Task: estimate the r2SCAN result for AgGe2AsP2 (Cc, #9).
Answer: density of electronic states g(E) within roughly 0.4 eV on either side of the Fermi level 0.113 states/eV per atom and mixing enthalpy with respect to Cc AgGe2P3 and Cc AgGe2As3 17.05 meV/atom

Q: What does PBEsol give for neutral V_P in NaRb2P (P63/mmc, #194) (32-atom cell) (remark: doubtful: the moment doesn't fit the electron count, so bands are partly filled on this k-mesh)?
A: The cell spin magnetic moment is 0.889 μ_B and the maximum local spin moment is 0.020 μ_B.

Q: What does PET-MAD-S 1.6 (machine-learned potential) give for NbHf3VC5 (Imm2, #44)?
A: The K0 is 245 GPa.

Task: estimate the TM result for neutral V_Al in AlCu2Ti3 (P4/mmm, #123) (24-atom cell).
Answer: density of electronic states g(E) within roughly 0.4 eV on either side of the Fermi level 1.232 states/eV per atom

Q: What does vdW-DF3-opt1 give for the Pd2La2Ge (100) surface (P4/mbm, #127) (11.3 Å film)?
A: The vacuum work function is 3.05 eV.

Q: What does HISS give for the Pt5Cr (010) surface (Cmmm, #65) (17.5 Å film) (remark: doubtful: it includes the strain energy of another functional's geometry)?
A: The specific surface energy is 1.92 J/m2.

Q: What does HSE06 give for the MoTi4N4 (101) surface (I4/m, #87) (10.7 Å film)?
A: The density of electronic states g(E) within roughly 0.2 eV on either side of the Fermi level is 0.344 states/eV per atom.

Q: What does LDA give for Mg4K2Cs2Sb3As (I4mm, #107) (remark: doubtful: it includes the strain energy of another functional's geometry)?
A: The formation enthalpy is -0.69 eV per atom.

Q: What does PBEsol give for Ag_Ru in AlCuCoRu (F-43m, #216) (1 in 8)?
A: The ΔE_sub is 0.13 eV.

Q: What does MS0 give for the (100) surface of UOSe (P4/nmm) (7.6 Å film)?
A: The maximum local spin moment is 2.255 μ_B.

Task: estimate the r2SCAN result for Au2SeCl2 (P-1, #2).
Answer: a-axis lattice constant 3.683 angstrom, b 7.328 angstrom, cell length c 9.446 angstrom, crystal density 7.367 g/cm^3, average nearest-neighbor distance 2.384 angstrom and shortest interatomic distance d_min 2.368 angstrom

Task: estimate the PBEsol result for the Al3Co (0001) surface (P63/mmc, #194) (11.2 Å film).
Answer: specific surface energy 1.74 J/m2

Q: What does EAM (force field) give for Ti5Pt3 (Cmmm)?
A: The θD^el is 228.2 K.

Task: estimate the HSE06 result for neutral V_Cd (site 1 of 3) in HgCd5Te6 (R3, #146) (24-atom cell, from the pure elements) (remark: doubtful: it includes the strain energy of another functional's geometry).
Answer: formation energy E_f 3.43 eV

Task: estimate the r2SCAN result for S_F in Ag2H2OFI (P21, #4) (1 in 4).
Answer: cell spin magnetic moment 1 μ_B and maximum local spin moment 0.316 μ_B

Q: What does MACE-MPA-0 (machine-learned potential) give for In_Tl in TlPdY (P31m, #157) (1 in 9)?
A: The ΔE_sub is -0.50 eV.

Q: What does r2SCAN give for the HgK2GeSe4 (100) surface (I-42m, #121) (7.9 Å film)?
A: The electron affinity (EA) is 3.41 eV.

Task: estimate the MACE-MPA-0 (machine-learned potential) result for Zn6HgCdTeSe7 (Cm, #8).
Answer: K0 50 GPa

Task: estimate the PBEsol result for Sn4AgAuCo2 (C2/m, #12).
Answer: K0 111 GPa

Task: estimate the HSE06 result for neutral V_Al (site 4 of 5) in Al7Ba2Ge (P-4m2, #115) (40-atom cell).
Answer: density of electronic states g(E) within roughly 0.4 eV on either side of the Fermi level 0.267 states/eV per atom

Task: estimate the HSEsol result for D019 PtCo3 (P63/mmc, #194).
Answer: magnetization M 1.57 μ_B/atom

Task: estimate the PBEsol result for a thin (010)-oriented layer of Cr2O3 (chromium sesquioxide) (about 8 Å thick) (remark: not the ground state).
Answer: maximum local spin moment 2.375 μ_B

Task: estimate the AM05 result for In2CuMn (P4/mmm, #123).
Answer: volume 16.4 Å^3/atom

Task: estimate the PBEsol result for Au3W (Fm-3m, #225).
Answer: volume 16.8 Å^3/atom